First-principles data

Formula; Symmetry; System; Functional; Remark; E_surf [J/m2]; lab value
ordered InAs0.8Sb0.2; Imm2; (100)-oriented surface, d_slab = 6.6 Å; DFT-PBEsol; -; 0.55; -
La1 P2 Rh2; P4/nmm; (100)-oriented surface, d_slab = 10.4 Å; SevenNet-l3i5 (machine-learned potential); -; 0.96; -
Rh2ZnIn5; P42/m; (001) surface, 7.1 Å film; PET-OMAD-S (machine-learned potential); -; 1.29; -
BiO2 (bismuth dioxide); C2/c; (001)-oriented surface, d_slab = 11.9 Å; vdW-DF2; doubtful: it includes the strain energy of another functional's geometry; 1.01; -
Cu4 Hf1 Y1; P4/mmm; (110)-oriented surface, d_slab = 9.4 Å; hybrid DFT (HSE06); doubtful: it includes the strain energy of another functional's geometry; 1.29; -
Au1 In6 Pd5; P2/m; (001)-oriented surface, d_slab = 20.9 Å; DFT (r2SCAN); doubtful: it includes the strain energy of another functional's geometry; 0.74; -
KIrF6 (potassium hexafluoroiridate(V)); R-3m; (11-20)-oriented surface, d_slab = 7.6 Å; DFT (LDA); doubtful: it includes the strain energy of another functional's geometry; 0.20; -
In1 Se4 Sn2; I-42d; (110)-oriented surface, d_slab = 7.0 Å; MS-B86bl; doubtful: it includes the strain energy of another functional's geometry; 0.20; -
monoclinic zirconium dioxide; P21/c; (110)-oriented surface, d_slab = 3.6 Å; optB88-vdW; doubtful: it includes the strain energy of another functional's geometry; 1.32; ZrO2 (monoclinic, P21/c): mean surface energy 1.9 J/m² (surface enthalpy, derived from calorimetric data)
Cd1 Pb3 Se1 Te3; Amm2; (010)-oriented surface, d_slab = 22.0 Å; DFT-PBEsol; doubtful: the cell's symmetry or starting geometry may have kept it from a lower structure; 0.47; -
Fe1 Si2 Zr2; P4/mbm; (100)-oriented surface, d_slab = 6.1 Å; r2SCAN+rVV10; -; 2.44; -
Bi3 O1 Se3; P63/m; (0001)-oriented surface, d_slab = 15.1 Å; GAM; doubtful: it includes the strain energy of another functional's geometry; 0.12; -
Pt3 Rh1; I4/mmm; (100)-oriented surface, d_slab = 9.7 Å; DFT (LDA); doubtful: it includes the strain energy of another functional's geometry; 2.59; -
Ge1 Hf1 Mo1; Pnma; (001)-oriented surface, d_slab = 12.4 Å; MACE-MPA-0 (machine-learned potential); -; 2.19; -
Bi1 Lu1 O4; C2/c; (010)-oriented surface, d_slab = 10.9 Å; hybrid DFT (HSE06); -; 1.20; -
AgAlSe2 (silver aluminium selenide); R-3m; (11-20)-oriented surface, d_slab = 7.4 Å; DFT (LDA); doubtful: it includes the strain energy of another functional's geometry; 0.43; -